Computed values

1. Sb2Se3 in Pnma, sheet, 2 layers: r²SCAN+D3(BJ) EA 4.18 eV; vs measured: Sb2Se3 (Pnma): electron affinity 4.15 eV